{"formula": "nitrogen substituting for oxygen together with added hydrogen near the amorphous Al2O3/amorphous InGaZnO4 interface", "case": "6.5 Å into the a-InGaZnO4 from interface 1", "xc": "r2SCAN", "remark": "one site in one model; includes a wider rearrangement of the stack; the passivant doesn't stay bonded at the defect; not checked against measurements", "binding energy (positive if bound) relative to a free H atom (charge +3 before and after) [eV]": 3.07, "binding energy (positive if bound) relative to a free H atom (charge +2 before and after) [eV]": 2.85}
{"formula": "interfacial N dangling bond backed by three Ga, with H added, in HfO2/GaN(0001)", "case": "HfO2/GaN interface 2, nitrogen-polar (000-1) orientation of the GaN, 1.3 Å into the GaN", "xc": "HISS", "remark": "one site in one model; a lower structure may be missing; not checked against measurements", "binding energy (positive if bound) relative to a free H atom (charge 0 before and after) [eV]": 4.63, "binding energy (positive if bound) relative to a free H atom (Fermi level at the VBM of GaN) [eV]": 4.63, "binding energy (positive if bound) relative to a free H atom (Fermi level at mid-gap of GaN) [eV]": 4.24, "binding energy (positive if bound) relative to a free H atom (Fermi level at the CBM of GaN) [eV]": 2.21}
{"formula": "an O vacancy with added H near the interface of Al2O3 on Ga-terminated GaAs(001)", "case": "0.1 Å into the amorphous Al2O3 from interface 1, the upper cation-terminated (001) face of GaAs against Al2O3", "xc": "HSE06", "remark": "one site in one model; includes a wider rearrangement of the stack; a lower structure may be missing; its depth differs with its charge; not checked against measurements", "binding energy (positive if bound) relative to a free H atom (Fermi level at the VBM of GaAs) [eV]": 2.64, "binding energy (positive if bound) relative to a free H atom (Fermi level at mid-gap of GaAs) [eV]": 2.01}
{"formula": "Au on Si's site with added H near the interface of SiO2 on Si0.75Ge0.25(001) strained to Si", "case": "in the Si0.75Ge0.25, 3.6 Å away from interface 1", "xc": "r2SCAN", "remark": "one site in one model; not checked against measurements", "binding energy (positive if bound) relative to a free H atom (charge +1 before and after) [eV]": 2.12, "binding energy (positive if bound) relative to a free H atom (charge 0 before and after) [eV]": 2.15, "binding energy (positive if bound) relative to a free H atom (charge -1 before and after) [eV]": 2.00, "binding energy (positive if bound) relative to a free H atom (charge -2 before and after) [eV]": 2.24, "binding energy (positive if bound) relative to a free H atom (Fermi level at the VBM of Si0.75Ge0.25) [eV]": 2.15, "binding energy (positive if bound) relative to a free H atom (Fermi level at mid-gap of Si0.75Ge0.25) [eV]": 2.00}
{"formula": "interfacial N dangling bond backed by two Al and one Ga, with H added, in Si3N4 on the polar faces of Al0.25Ga0.75N", "case": "Si3N4/Al0.25Ga0.75N interface 2, nitrogen-polar (000-1) orientation of the Al0.25Ga0.75N, 1.0 Å into the Al0.25Ga0.75N", "xc": "HSE06", "remark": "one site in one model; a lower structure may be missing; not checked against measurements", "binding energy (positive if bound) relative to a free H atom (charge 0 before and after) [eV]": 4.83, "binding energy (positive if bound) relative to a free H atom (Fermi level at the VBM of Al0.25Ga0.75N) [eV]": 4.83, "binding energy (positive if bound) relative to a free H atom (Fermi level at mid-gap of Al0.25Ga0.75N) [eV]": 4.41, "binding energy (positive if bound) relative to a free H atom (Fermi level at the CBM of Al0.25Ga0.75N) [eV]": 2.55}
{"formula": "V_N–H complex near the SiO2/GaN(1-100) interface", "case": "in the GaN, 0.5 Å away from interface 1", "xc": "HSE06", "remark": "one site in one model; not checked against measurements", "binding energy (positive if bound) relative to a free H atom (Fermi level at the CBM of GaN) [eV]": 2.26}
{"formula": "V_N–H complex near the Al2SiO5/GaN(0001) interface", "case": "Al2SiO5/GaN interface 1, gallium-polar (0001) orientation of the GaN, 1.5 Å into the GaN", "xc": "r2SCAN", "remark": "one site in one model; the passivant doesn't stay bonded at the defect; not checked against measurements", "binding energy (positive if bound) relative to a free H atom (charge 0 before and after) [eV]": 2.79}